Q: What does HSE06 on r2SCAN geometries give for an O atom (bonded to 2 Ga and 1 Zn; to 2 Ga and 2 Zn without the defect; 3.46 Å from the defect) at an O vacancy with one H 3.3 Å away (charge -1; as H on metal; the missing O was bonded to 2 Ga and 1 Zn; the metals nearest to the vacant site are In at 1.5 Å, Ga at 1.8 Å, Zn at 2.1 Å, In at 3.2 Å and Ga at 3.3 Å) in In-Ga-Zn oxide (amorphous, 1:2:1 metal atomic ratio) (remark: such values missed their lab check; a learned potential made the glass; metals trap two of the electrons, and in HSE06 such forms are almost never as stable as charge +1)?
A: The ¹⁷O quadrupolar coupling constant C_Q is 4.48 MHz.

Q: What does HSE06 give for the (V_Si + S_O) complex in alpha-quartz SiO2 (space group P3_221) (charge -1, spin 1/2, about C1 symmetry, nucleus: O with 2 Si at 1.61 to 1.80 Å, part of the defect, 2.74 Å from the atom with the most spin) (remark: this charge is never the stable one)?
A: The isotropic part of the ¹⁷O hyperfine tensor is 1.97 MHz, the electron–nuclear dipolar coupling constant T for ¹⁷O (A∥ = A_iso + 2T) is -0.69 MHz, the ¹⁷O quadrupole coupling constant is -6.67 MHz, the asymmetry parameter η is 0.20, the Voronoi spin population of the atom is 0.002 electrons and the integrated p spin density inside the atomic PAW sphere is 0.001 electrons.

Task: estimate the rev-vdW-DF2 result for Mo(NH3)P(PF3)4 on β-Mo2N(001) with both Mo and N atoms in the terminating layer (remark: this method missed its lab check).
Answer: formation energy E_f with respect to solid molybdenum and gaseous HF, PH3, NH3 and H2 -12.07 eV

Task: estimate the LC-ωPBE-D3(BJ)/SMD//B3LYP-D4 result for the aqueous cleavage of the Si-H bond of Si-H on the dimer of a nine-atom cage cut from Si(100) and capped with H (a cluster model of silicon) by water (helped by NH3) (3 further explicit waters, etchant at 1 mol/L, associative path) (remark: this method missed its lab check).
Answer: activation free energy at 25 °C (largest rise from the reactants or any earlier minimum) 108.5 kJ mol⁻¹ and log₁₀(k_TST/s⁻¹) per bond (25 °C, [etchant] = 1 M) -6.2